Calculated properties

Sc4Ca3O9 (space group C2/m) by DFT-PBEsol => E_f -3.40 eV atom⁻¹
CsHf11Bi3 (space group C2/m) by r2SCAN+rVV10 => calculated density 11.53 g/cm^3, energy relative to the most stable decomposition products 5 meV/atom, E_coh 5.64 eV atom⁻¹, density of states at the Fermi energy 0.52 per eV per atom
CsSbSe3 (space group Immm) by DFT-HSE06 => calculated smallest direct gap 1.28 eV
SnAl2MgN4 (112) (space group I-4) by DFT-r2SCAN (remark: may be polar) => surface energy 2.75 J/m^2
Be2ZnTe3 (space group Cmc21) by r2SCAN+rVV10 => K0 58 GPa
KNaSr3Ir8Si8 (space group I4mm) by r2SCAN+rVV10 => total magnetic moment per atom 0.00 Bohr magnetons per atom
CsIn2Sb3 (space group Pm) by r2SCAN+rVV10 => cell volume per atom 39.3 Å^3/atom
Nb3NiF18 (space group R-3) by DFT-HSE06 => calculated energy gap 3.30 eV
AlF3 (space group Fd-3m) by DFT-r2SCAN (remark: with most of the surface rearranged) => surface energy weighted by Wulff facet area fractions 0.89 J/m^2, flatness of the minimum-surface-energy crystal shape 1, elongation of the Wulff polyhedron 1, sphericity (Wulff construction) 0.98, E_form (5 nm NP) -3.755 eV atom⁻¹
Hf4Lu4Rb3CsO16 (space group C2/m) by DFT-r2SCAN => E_f -3.27 eV atom⁻¹
MgCu8Ca7O16 (space group P-4m2) by DFT-HSE06 => total magnetic moment per atom 0.00 Bohr magnetons per atom
RbIn9As8Te2 (space group P42/mmc) by r2SCAN+rVV10 => cell volume per atom 29.9 Å^3/atom